Simulation summary

[r²SCAN + one-dimensional multiphonon theory with HSE06 coupling] baddeleyite-type hafnium oxide, S replacing O (S_O), on the O site with 3 Hf neighbours at a mean 2.08 Å, net spin 1 μB at charge +1 and 0 μB at charge 0 (remark: it has rearranged away from the named sites; one charge is never the lowest (negative U); the host also self-traps holes; depends on where the coupling is taken; such values missed their lab check badly, and real capture can be far faster): direct multiphonon hole capture cross-section at 300 K, charge state 0 = 1.1e-14 cm²